## Y₃InSe₆ in Cmc2₁, No. 36
r2SCAN+rVV10 results
ρ: 5.34 g/cm^3
ΔE vs. competing phases: 17 meV/atom
E_coh: 4.98 eV atom⁻¹

## Sc5SbTe5 in C2/m, (101) surface
r2SCAN+rVV10 results
γ_surf: 0.57 J m-2

## KSr3Ta4O12 in Im-3
r2SCAN results
minimum ħω_p over polarizations: 4.49 eV
second-largest principal plasma energy ħω_p as a fraction of the largest: 1
solar absorptance α_s (flat surface): 36 %
visible light transmittance of a film 10 nm thick: 96 %
plasmonic FOM (−Re ε/Im ε) at 633 nm: 4.16
reflectivity R(λ = 633 nm): 79 %

## NaNbO2 in P63/mmc
r2SCAN+rVV10 results
enthalpy of formation: -2.52 eV atom⁻¹

## Ta₂WTc in Fm3̄m, No. 225, (211) facet
r2SCAN results
γ_surf: 3.42 J m-2

## Cu₂MnTi₂O₈ in Pmn2₁, No. 31
r2SCAN+U results
ρ: 4.88 g/cm^3
ΔE vs. competing phases: 69 meV/atom

## TaSb2 in C2/m
r2SCAN+rVV10 results
net magnetic moment μ: 0.00 Bohr magnetons per atom

## GdCuO₂ in R3̄m, No. 166
HSE06 results
volume per atom: 16.1 Å3/atom

## Bi₃S₄Cl in P2₁/m, No. 11
r2SCAN, of the electrons alone, at long wavelengths results
birefringence magnitude: 0.745
index of refraction (n): 2.969

## KAu₅ in P6/mmm, No. 191, (213̄0) facet
r2SCAN results
γ_surf: 0.80 J m-2

## IrGaSi6 in R-3, (02-21) surface
r2SCAN results
γ_surf: 1.19 J m-2

## Ba2ErTaO6 in I4/m
r2SCAN+rVV10 results
volume per atom: 14.8 Å3/atom

## Tl₃AsTe₃ in P2₁3, No. 198
r2SCAN+rVV10 results
net magnetic moment μ: 0.00 Bohr magnetons per atom

## WCrSi₄ in P6₄22, No. 181
r2SCAN results
net magnetic moment μ: 0.00 Bohr magnetons per atom

## CsV₃O₈ in P2₁/m, No. 11
r2SCAN+U results
modulus of rigidity (G): 17 GPa
Young's modulus: 43 GPa

## Tc₅BeSi₂ in I4/mcm, No. 140, (411) facet
r2SCAN results
γ_surf: 2.69 J m-2

## NbWTc₂ in Fm3̄m, No. 225
r2SCAN results
compression modulus: 287 GPa

## Nd₃In₂Al₃O₁₂ in Ia3̄d, No. 230
r2SCAN results
remark: 4f moments left out
net magnetic moment μ: 0.00 Bohr magnetons per atom

## W₅Mo in Cmmm, No. 65, (010) facet
r2SCAN+rVV10 results
electron work function: 4.89 eV

## Pt₃Zn₂Ga in P4/mmm, No. 123
optB86b-vdW results
enthalpy of formation: -0.55 eV atom⁻¹

## ordered Na₂AlTa₀.₅Nb₀.₅O₅ in Pm, No. 6
r2SCAN results
electronic contribution to the dielectric constant from r2SCAN: 3.66

## NaMgBr₃ in R3̄, No. 148
r2SCAN+rVV10 results
net magnetic moment μ: 0.00 Bohr magnetons per atom

## ZrOsTe in F-43m
r2SCAN+rVV10 results
volume per atom: 20.9 Å3/atom

## MoTc2C2 in P63/mmc
r2SCAN results
enthalpy of formation: -0.09 eV atom⁻¹

## Ruddlesden-Popper Sr₃Mn₂O₇
r2SCAN results
modulus of rigidity (G): 95 GPa
Young's modulus: 237 GPa

## LaSm₃O₄Te₂ in P4mm, No. 99, temperature: 300
r2SCAN results
phonon thermal conductivity along the c axis at 300 K from r2SCAN Boltzmann transport calculations: 1.95 W/(m·K)
lattice thermal conductivity enhancement on isotopic purification at 300 K (r2SCAN): 1.8 %

## Mg₅In₂Ga in I4/mcm, No. 140, (112) facet
LDA results
γ_surf: 0.72 J m-2

## IrVO₄ in I4₁md, No. 109
r2SCAN+U results
compression modulus: 258 GPa

## stranskiite (CuZn₂(AsO₄)₂)
r2SCAN+U results
net magnetic moment μ: 0.00 Bohr magnetons per atom

## K₄Pd₂PoSe₂S in Pmm2, No. 25
vdW-DF-cx results
calculated minimum direct energy gap: 1.09 eV

## Zr2FeNiSb2 in I-42d
HSEsol results
ρ: 8.22 g/cm^3
ΔE vs. competing phases: 67 meV/atom

## YAl₃O₆ in Cmcm, No. 63
r2SCAN results
ρ: 4.04 g/cm^3
E_coh: 6.60 eV atom⁻¹